PET-MAD corrected by r²SCAN, by classical dynamics run on SrMgF4 [Cmc21] (remark: an upper limit) finished: log₁₀ D*_F (800 K, perfect crystal, MD with DFT-corrected potential, value or upper limit) = -8.56 cm²/s, logarithm of the fluorine ion conductivity (or its upper limit) in the pristine crystal at 800 K = -3.52 log₁₀ of S/cm
PET-MAD corrected by r²SCAN, by classical dynamics run on KPbBiF6 [P-6, No. 174] (remark: an upper limit) finished: log₁₀ D*_F (800 K, perfect crystal, MD with DFT-corrected potential, value or upper limit) = -7.48 cm²/s, logarithm of the fluorine ion conductivity (or its upper limit) in the pristine crystal at 800 K = -2.51 log₁₀ of S/cm